r²SCAN predicts that Na4US5 (I4/m, tetragonal) has a ΔE_f of -1.4 eV atom⁻¹.

GGA-PBEsol predicts that Mg5Ag3 (I4/mcm, tetragonal) has a ΔE_f of -0.2 eV atom⁻¹.

r2SCANh predicts that Ag8Zn16Al7BO32 (I-42m, tetragonal) has a ΔE_f of -1.8 eV atom⁻¹.

r²SCAN predicts that Y3ScO6 (Ia-3) has a ΔE_f of -3.9 eV atom⁻¹.

r²SCAN predicts that ScNbCN (R3m, rhombohedral) has a ΔE_f of -1.3 eV atom⁻¹.

HSE gives MgZn2S3 (Imm2, orthorhombic) a ΔE_f of -1.2 eV atom⁻¹.

r2SCAN+U gives Ni8GaSn8O3(BO3)15 (R3) a ΔE_f of -2.2 eV atom⁻¹.

r2SCAN+rVV10 gives Nb5S4 (I4/m, tetragonal) a ΔE_f of -1.0 eV atom⁻¹.

r²SCAN predicts that Y4GaN3 (P6_3/mmc, hexagonal) has a ΔE_f of -1.6 eV atom⁻¹.

r2SCAN+rVV10 gives Zr4PbC2 (Cmcm) a ΔE_f of -0.7 eV atom⁻¹.

r2SCAN+rVV10 predicts that 6R-calcium disilicide (R-3m, rhombohedral) has a ΔE_f of -0.4 eV atom⁻¹. When it is measured, the formation enthalpy is -151 kJ/mol (C12, 298 K).

r²SCAN predicts that wurtzite-derived orthorhombic zinc tin nitride (Pna2_1, orthorhombic) has a ΔE_f of -0.1 eV atom⁻¹.

r2SCAN+U+rVV10 predicts that NiAsO3 (P-31m) has a ΔE_f of -1.3 eV atom⁻¹.

r²SCAN gives Zr2In2N (P-3m1) a ΔE_f of -0.9 eV atom⁻¹.

r2SCAN+rVV10 gives Ba2AlTe4 (P2_1/m, monoclinic) a ΔE_f of -1.4 eV atom⁻¹.

r²SCAN predicts that Mo3Re2C (P4_132, cubic) has a ΔE_f of 0.0 eV atom⁻¹.